formula, system, functional, remark, result
sphalerite ZnSe, "Pb_Zn defect, charge 0, atom: Zn with 4 Se at 2.43 to 2.46 Å, 4.1 Å from the defect", r2SCAN ΔSCF, "such values missed their lab check, which had only other elements", Zn 2p core-level shift relative to the perfect crystal -0.01 eV; initial-state Zn 2p binding-energy shift with respect to the pristine crystal 0.01 eV; final-state term of the Zn 2p CLS (referenced to the defect-free bulk) -0.02 eV
non-crystalline Ga-Zn oxide of metal composition Ga:Zn = 1:5, "Zn atom (neighbours O at 1.86, 1.91 and 2.02 Å; nearest metal Ga at 2.92 Å), defect-free, quenched sample 4", r2SCAN ΔSCF, not checked against measurements; a learned potential made the glass, Zn 2p BE shift vs. mean Zn BE of the defect-free film 0.62 eV